- BaTeSe<sub>2</sub> in P4mm, no. 99, -1% biaxial strain parallel to (001): PET-OMAD-S (machine-learned potential) strain energy 2.250 meV/atom, ⟨σ<sub>∥</sub>⟩ (tension positive) -1.263 GPa
- NaRa<sub>2</sub>O<sub>6</sub>Br in Fm-3m, no. 225, -1.5% biaxial strain parallel to (001): PBEsol strain energy 3.173 meV/atom, ⟨σ<sub>∥</sub>⟩ (tension positive) -2.438 GPa
- L12 Pd<sub>3</sub>Sn, +1.5% biaxial (111) strain at constant perpendicular cell length: LDA strain energy 9.126 meV/atom, ⟨σ<sub>∥</sub>⟩ (tension positive) 6.115 GPa
- SrCuTeF in P4/nmm, no. 129, +2.4% strain along the [100] axis, no transverse cell relaxation: LDA strain energy 3.779 meV/atom, σ<sub>uniaxial</sub> (tensile > 0) 2.941 GPa
- Au<sub>4</sub>Al<sub>3</sub> in I4/mmm, no. 139, +5.4% shear, axes [110] and [001]: SevenNet-0 (machine-learned potential) strain energy -4.467 meV/atom, τ<sub>shear</sub> 0.028 GPa
- ordered HgS<sub>0.2</sub>Se<sub>0.2</sub>Te<sub>0.6</sub> in R3m, no. 160, -2% [0001] uniaxial strain: LDA strain energy 2.276 meV/atom, σ<sub>uniaxial</sub> (tensile > 0) -1.165 GPa
- Sn2Ge2S3Se in Cm, +2% biaxial strain in the (001) plane, other dimensions held: PBEsol strain energy 6.189 meV/atom, ⟨σ<sub>∥</sub>⟩ (tension positive) 2.066 GPa
- Ta10MoW in C2/m, -0.75% biaxial strain in the (001) plane: PET-MAD-S 1.6 (machine-learned potential) strain energy 1.325 meV/atom, ⟨σ<sub>∥</sub>⟩ (tension positive) -1.577 GPa
- rhombohedral KNbO<sub>3</sub> in R3m, no. 160, +4.5% strain along the [11-20] axis, no transverse cell relaxation: PET-MAD-S 1.6 (machine-learned potential) strain energy 14.32 meV/atom, σ<sub>uniaxial</sub> (tensile > 0) 7.239 GPa
- ordered In<sub>0.8</sub>Ga<sub>0.2</sub>P<sub>0.4</sub>Sb<sub>0.6</sub> in R3m, no. 160, +2.4% biaxial (0001) strain at constant perpendicular cell length: vdW-DF-cx strain energy 12.19 meV/atom, ⟨σ<sub>∥</sub>⟩ (tension positive) 2.506 GPa
- Cd<sub>2</sub>Zr<sub>3</sub>O<sub>8</sub> in C2/m, no. 12, -2.4% strain along the [001] axis, no transverse cell relaxation: r2SCAN strain energy 6.587 meV/atom, σ<sub>uniaxial</sub> (tensile > 0) -6.252 GPa
- Ga2Al5As2Sb5 in R3m, -1.2% uniaxial strain along [0001]: PET-OMat-S (machine-learned potential) strain energy 1.271 meV/atom, σ<sub>uniaxial</sub> (tensile > 0) -1.183 GPa
- K2BeGeTe4 in I-4, +2% biaxial strain in the (001) plane: rSCAN strain energy 3.667 meV/atom, ⟨σ<sub>∥</sub>⟩ (tension positive) 0.883 GPa
- TiMnRhGe in F-43m, no. 216, -0.8% biaxial strain parallel to (001): MACE-MPA-0 (machine-learned potential) strain energy 1.191 meV/atom, ⟨σ<sub>∥</sub>⟩ (tension positive) -1.745 GPa
- CdSn<sub>2</sub>As<sub>2</sub> in R-3m, no. 166, +3% shear, axes [11-20] and [1-100]: SevenNet-0 (machine-learned potential) strain energy 0.996 meV/atom, τ<sub>shear</sub> 0.455 GPa
- KTe in Pbam, no. 55, -1.6% biaxial strain parallel to (001): r²SCAN+D3(BJ) strain energy 2.107 meV/atom, ⟨σ<sub>∥</sub>⟩ (tension positive) -0.625 GPa
- Mg<sub>2</sub>C in Fm-3m, no. 225, +2.25% biaxial (110) strain at constant perpendicular cell length: PET-OMat-S (machine-learned potential) strain energy 7.839 meV/atom, ⟨σ<sub>∥</sub>⟩ (tension positive) 4.220 GPa
- calcium titanate-type MgAl<sub>2</sub>O<sub>4</sub>, +1.5% [100] uniaxial strain: r2SCAN strain energy 2.843 meV/atom, σ<sub>uniaxial</sub> (tensile > 0) 7.026 GPa
- rocksalt CaO in Fm-3m, no. 225, +1.6% biaxial strain parallel to (111): N12 strain energy 4.673 meV/atom, ⟨σ<sub>∥</sub>⟩ (tension positive) 3.776 GPa
- cubic Ca<sub>2</sub>Sn in Fm-3m, no. 225, +1% [001] uniaxial strain: BLYP+D3 strain energy 0.593 meV/atom, σ<sub>uniaxial</sub> (tensile > 0) 0.559 GPa
- MgZr<sub>3</sub> in I4/mmm, no. 139, +1.5% biaxial (001) strain at constant perpendicular cell length: r²SCAN+D3(BJ) strain energy 5.840 meV/atom, ⟨σ<sub>∥</sub>⟩ (tension positive) 2.764 GPa
- AgSnSb in F-43m, no. 216, +2.25% [001] uniaxial strain: PBEsol strain energy 1.554 meV/atom, σ<sub>uniaxial</sub> (tensile > 0) 1.109 GPa
- zincblende Si<sub>0.5</sub>Ge<sub>0.5</sub>, -1.2% biaxial strain parallel to (110): MS2 strain energy 4.191 meV/atom, ⟨σ<sub>∥</sub>⟩ (tension positive) -2.513 GPa
- Mg<sub>3</sub>Hf<sub>2</sub>TiIr<sub>3</sub>Ga<sub>3</sub> in Imm2, no. 44, +3.6% biaxial strain parallel to (001): r2SCAN strain energy 14.95 meV/atom, ⟨σ<sub>∥</sub>⟩ (tension positive) 4.398 GPa